First-principles data

With SG4, we obtain for In2Ga3AlP6 (indium gallium aluminum phosphide) in P-4m2, No. 115 a transverse speed of sound in a polycrystal of 3.178 km/s and an elastic Debye temperature of 377.8 K.